Computed values

[r2SCAN] VNiRhZn (P4mm, No. 99): Re ε_r at 633 nm wavelength = 3.7, ε″(633 nm) = 28
[r2SCAN] Y₂Co₅Ga₂ (R3̄m, No. 166) (remark: metallic, and in good metals electrons carry most of the heat): Pugh's ratio B/G = 2.18, longitudinal speed of sound = 5.10 km/s, S-wave velocity V_S = 2.72 km/s, mean sound speed = 3.04 km/s, Θ_D = 367 K, minimum lattice contribution to the thermal conductivity = 0.96 W m⁻¹ K⁻¹
[r2SCAN+U] LaNpO2Cl2 (P4mm): mean atomic volume = 19.2 A^3/atom
[r2SCAN+U] LiNpClF₄ (C2/m, No. 12): magnitude of the spin contribution to the neptunium magnetic moment in the presence of SOC = 2.41 μB, spin contribution to the total magnetic moment with SOC = 2.87 μB per formula unit
[r2SCAN] zeolite SSZ-24 (silica) (P6/mcc, No. 192): E(VB) − E(VB−1) = 0.00 eV
[r2SCAN] LiMgBeH5 (C2/c): magnitude of the Mg quadrupole coupling constant = 10.0 MHz, frequency of the uppermost Mg NQR line = 2.97 MHz, main component V_zz of the EFG tensor at Be = 0.074 ×10²¹ V/m², η_Q(Be) = 0.74, magnitude of the Be quadrupole coupling constant = 0.094 MHz, frequency of the uppermost Be NQR line = 0.051 MHz
[r2SCAN] Rh₂InSn (I4/mmm, No. 139): interband imaginary permittivity ε″ at 0.5 eV = 20, interband imaginary permittivity ε″ at 0.75 eV = 33, interband imaginary permittivity ε″ at 1 eV = 21, interband imaginary permittivity ε″ at 1.25 eV = 15, interband imaginary permittivity ε″ at 1.5 eV = 12, interband imaginary permittivity ε″ at 2 eV = 16
[r2SCAN] Li2YPuS4 (P2/m): mean atomic volume = 21.0 A^3/atom